| Compound | Case | Functional | Remark | Result |
|---|---|---|---|---|
| TiO2:Dy (rutile, 2 Dy_Ti + 1 V_O in 12 f.u.) | most stable configuration found, fully relaxed cell, P1 symmetry | r2SCAN+rVV10 | not checked against measurements; the rutile cell is partly reconstructed; the rutile cell can't hold a distortion that may lower it | average length of the bonds to dysprosium 2.237 Å; shortest nearest-neighbour bond length at Dy sites 2.180 Å; Dy effective coordination number 6; maximum displacement of dysprosium atoms from their ideal sites 0.38 Å; average length of the bonds to titanium 1.917 Å; shortest nearest-neighbour bond length at Ti sites 1.742 Å |
| ilmenite-type DyAlO3 | stress-free, space group R-3 | r2SCAN+rVV10 | not checked against measurements; the ilmenite-type cell's phonons weren't tested | average length of the bonds to dysprosium 2.245 Å; Dy effective coordination number 5.5; average length of the bonds to aluminum 1.938 Å; Al effective coordination number 5.9 |